half-Heusler HfCoSb (F-43m), N on Sb's site; r²SCAN with HSE06 band edges (remark: further charges may be stable); photoluminescence linewidth at 300 K for recombination of a valence-band hole with the defect in charge state -2: 0.24 eV
orthorhombic BaBiO2I(010) surface (Cmcm), terminated by half a layer of I, with Ba and Bi beneath, from the bulk band edges; r2SCAN; ionisation energy: 6.68 eV